Calculated properties

According to DFT (PBE), neutral hydrogen at an interstitial site in ordered Ge0.5Si0.5O2 (space group Cmmm) (24-atom cell, from the pure elements) has a formation energy of 2.8 eV. At the DFT-LDA level, a neutral Si vacancy in Ge3Si (space group C2/m) (under +1% of biaxial strain in the (11-20) plane, 32-atom cell, Si-rich) (remark: doubtful) shows a formation energy of 2.3 eV. According to PBE+D3(BJ), neutral silicon on the germanium site in GeSi2N4 (space group Cc) (28-atom cell, from the pure elements) (remark: doubtful: it includes the strain energy of another functional's geometry) has a formation energy of -2.4 eV. According to DFT (r2SCAN), a neutral Y vacancy (site 1 of 2) in Y2TaNbO8 (space group C2) (24-atom cell, from the pure elements) (remark: doubtful: it includes the strain energy of another functional's geometry) has a formation energy of 16.0 eV. According to SevenNet-l3i5 (machine-learned potential), a neutral oxygen vacancy (3-fold site) in ordered Sn0.5Si0.5O2 (space group P-42_1m) (24-atom cell, from the pure elements) has a formation energy of 3.8 eV. According to MACE-MPA-0 (machine-learned potential), neutral aluminum on the indium site (site 1 of 3) in ordered In0.5Al0.5Sb (space group P3m1) (36-atom cell, from the pure elements) has a formation energy of -0.2 eV. According to MACE-MPA-0 (machine-learned potential), a neutral tin vacancy (site 1 of 2) in Sn2GeSiO8 (space group Cmm2) (24-atom cell, from the pure elements) has a formation energy of 10.4 eV. According to DFT (r2SCAN), a neutral tellurium vacancy in Cd4Mg2S5Te (space group P3m1) (48-atom cell, from the pure elements) (remark: doubtful: it includes the strain energy of another functional's geometry) has a formation energy of 3.3 eV. At the DFT (PBEsol) level, a neutral lithium vacancy (site 1 of 2) in dilithium peroxide (space group P-62m) (36-atom cell, Li-rich) shows a formation energy of 3.3 eV. According to DFT-LDA, neutral boron at an interstitial site in ordered Ta0.5Nb0.5C (space group P-6m2) (48-atom cell, from the pure elements) has a formation energy of 2.2 eV. At the PET-OMat-S (machine-learned potential) level, a neutral selenium vacancy in ordered ZnS0.5Se0.5 (space group P-4m2) (under +3% of biaxial strain in the (001) plane, 32-atom cell, from the pure elements) shows a formation energy of 3.5 eV. At the DFT-LDA level, a neutral oxygen vacancy (site 3 of 4) in Mg2ZnO3 (space group P2/m) (24-atom cell, from the pure elements) shows a formation energy of 6.3 eV.